Simulation summary

Calculations on tetragonal FeVSbO6 [P4_2nm] with DFT (r2SCAN) yield a starting DFT (r2SCAN) gap for G0W0 of 1.01 eV.
With r2SCAN+U, we obtain for monoclinic SnV3O9 [Cc] a bulk modulus B of 40 GPa.
With derived from DFT (r2SCAN), we obtain for orthorhombic SrS3 [Aea2] a starting DFT (r2SCAN) gap for G0W0 of 1.38 eV.
Calculations on tetragonal LaThH4 [I4_1/amd] with DFT-r2SCAN yield a formation energy of -0.7 eV/atom.